Simulation summary

| Formula | Case | Functional | Remark | ⁶⁹Ga quadrupolar coupling constant CQ [MHz] |
|---|---|---|---|---|
| wurtzite GaN | gallium vacancy complexed with a nitrogen vacancy, charge +2, spin 1, about Cs symmetry, nucleus: Ga with 4 N at 1.93 to 1.94 Å, 1.93 Å from the atom with the most spin, mean of 2 alike | r2SCAN on HSE06 geometries | the sign means little, as η is near 1 | -5.43 |